[RPBE//rev-vdW-DF2] reaction Rh(acac)(cod)* → Rh(CH3C(O)CHC(CH2)O)(cod)* + H* on Rh(211) precovered with 7.9 NH per nm², 1.78 nm² cell, acac: acetylacetonate, cod: 1,5-cyclooctadiene (remark: any barrier to entering the layer is left out): energy of the transition state relative to the gas-phase reactant = 1.84 eV
[optB88-vdW//rev-vdW-DF2] the reaction CH3OH* → CH3O* + H* on Ir(211) precovered with 1.8 CH2CHCH2 per nm², 1.09 nm² cell (remark: the same calculation in rev-vdW-DF2 missed its lab check on clean surfaces' barriers; any barrier to entering the layer is left out): energy of the transition state relative to the gas-phase reactant = -0.34 eV
[RPBE//rev-vdW-DF2] surface dissociation step SiClF3* + * → SiClF2* + F* on Co/Si-terminated CoSi2(110) (remark: DFT didn't follow the whole path): energy of the transition state relative to the gas-phase reactant = 1.44 eV
[r2SCAN+rVV10//rev-vdW-DF2] reaction AlH(CH3)2* → Al(CH3)2* + H* on Al-terminated γ-TiAl(110) precovered with 17.5 Al per nm², A = 1.37 nm² (remark: the same calculation in rev-vdW-DF2 missed its lab check on clean surfaces' barriers; the slab's lower magnetic state isn't used): energy of the transition state relative to the gas-phase reactant = -0.94 eV, energy of the transition state less that on the clean surface, both relative to the gas = 0.85 eV
[r2SCAN+rVV10//rev-vdW-DF2] reaction Mo(CH2CHCH2)Cp(CO)2* → Mo(CH2CHCH2)(CO)2* + (Cp)* on Mo(321) precovered with 6.6 CO per nm², A = 1.67 nm² (remark: the same calculation in rev-vdW-DF2 missed its lab check on clean surfaces' barriers; the barrier may be far too high, as the path may not begin at the reactant's lowest pose; the path may rise further; any barrier to entering the layer is left out; only an estimate, as no saddle converged): energy of the transition state relative to the gas-phase reactant = -0.95 eV
[r2SCAN+rVV10//rev-vdW-DF2] reaction Si3H8* → SiH3SiHSiH3* + H* on Ru/Si-terminated CsCl-type RuSi(110) precovered with 7.2 Cl per nm², A = 0.97 nm² (remark: the same calculation in rev-vdW-DF2 missed its lab check on clean surfaces' barriers; the barrier may be too high, as the path starts above the reactants' lowest state; the surface itself rearranges; any barrier to entering the layer is left out): energy of the transition state relative to the gas-phase reactant = -1.16 eV
[r2SCAN+rVV10//rev-vdW-DF2] CH3CH2I* → CH2CH2I* + H* on Ru(0001) with 0.6 p-cymene molecules per nm² preadsorbed, 1.59 nm² cell, cymene: p-cymene (remark: the same calculation in rev-vdW-DF2 missed its lab check on clean surfaces' barriers; any barrier to entering the layer is left out; the saddle is mainly another motion than the bond's breaking; a reactant or product has no intact minimum; further bonds break past the saddle): energy of the transition state relative to the gas-phase reactant = -1.30 eV
[RPBE//rev-vdW-DF2] reaction Al(CH3CH(CH2)CH3)2(Cp)* → Al(CH3CH(CH2)CH3)(Cp)* + CH3CH(CH2)CH3* on Al/Cu-terminated θ-CuAl2(101): energy of the transition state relative to the gas-phase reactant = 0.82 eV
[optB88-vdW//rev-vdW-DF2] RhCl3* scission to RhCl2* + Cl* on Si-terminated RhSi (011) (MnP structure type, axis convention b < a < c) precovered by 8.2 I nm⁻², A = 1.58 nm² (remark: the same calculation in rev-vdW-DF2 missed its lab check on clean surfaces' barriers; the saddle has no imaginary mode on a rigid slab): energy of the transition state relative to the gas-phase reactant = -2.01 eV, energy of the transition state less that on the clean surface, both relative to the gas = 2.43 eV
[rev-vdW-DF2] the reaction AlI3* → AlI2* + I* on Al-terminated Al3Ta(110) precovered with 8.6 Cl per nm², 1.4 nm² cell (remark: this method missed its lab check on clean surfaces' barriers; the layer has a lower arrangement that the search missed; the surface itself rearranges; counts from the reactant's rearranged layer; may include a further rebuilding of the surface): energy of the transition state relative to the gas-phase reactant = 0.44 eV
[r2SCAN+rVV10//rev-vdW-DF2] the reaction AlCl3* → AlCl2* + Cl* on Al/Co-terminated CoAl(110) precovered with 6.6 CO per nm², 0.91 nm² cell (remark: the same calculation in rev-vdW-DF2 missed its lab check on clean surfaces' barriers; the saddle has no imaginary mode on a rigid slab; the layer rearranges into a higher form than its reference, and a lower one may exist; the slab's lower magnetic state isn't used): energy of the transition state relative to the gas-phase reactant = -0.44 eV, energy of the transition state less that on the clean surface, both relative to the gas = 1.43 eV
[RPBE//rev-vdW-DF2] reaction Si2Cl6* → 2 SiCl3* on Si-terminated PtSi(011) (axes b < a < c) precovered with 15.8 Si per nm², A = 1.58 nm² (remark: the search may have missed a lower arrangement of the layer; DFT didn't follow the whole path): energy of the transition state relative to the gas-phase reactant = 1.82 eV
[r2SCAN+rVV10//rev-vdW-DF2] the reaction Ni(EtCp)2* → Ni(cyclo[C(CHCH3)CHCHCHCH])(EtCp)* + H* on Ni/Si-terminated NiSi(111) precovered with 2.6 H per nm², 1.54 nm² cell (remark: the same calculation in rev-vdW-DF2 missed its lab check on clean surfaces' barriers; any barrier to entering the layer is left out): energy of the transition state relative to the gas-phase reactant = -0.63 eV
[rev-vdW-DF2] the reaction SiH3N(CH3)2* → SiH2N(CH3)2* + H* on Si-terminated Mo3Si(110) precovered with 17.7 Mo per nm², 1.35 nm² cell (remark: this method missed its lab check on clean surfaces' barriers; the saddle is mainly another motion than the bond's breaking): energy of the transition state relative to the gas-phase reactant = -3.15 eV, energy of the transition state less that on the clean surface, both relative to the gas = -1.02 eV
[rev-vdW-DF2] AlCl3* → AlCl2* + Cl* over Al/Ni-terminated NiAl(110) carrying 2.4 dmap/nm², 1.64 nm² cell, dmap: 1-dimethylamino-2-propoxide (remark: this method missed its lab check on clean surfaces' barriers; the layer has a lower arrangement that the search missed; the saddle has no imaginary mode on a rigid slab; the layer rearranges into a higher form than its reference, and a lower one may exist; any barrier to entering the layer is left out): energy of the transition state relative to the gas-phase reactant = -2.03 eV
[rev-vdW-DF2] dissociation of adsorbed SiH3Cl into SiH3* and Cl* on Si-terminated NbSi2(10-12) bearing 3.9 N(CH3)2 per nm², A = 1.53 nm² (remark: this method missed its lab check on clean surfaces' barriers; the layer rearranges into a higher form than its reference, and a lower one may exist; any barrier to entering the layer is left out; only an estimate, as no saddle converged): energy of the transition state relative to the gas-phase reactant = -0.11 eV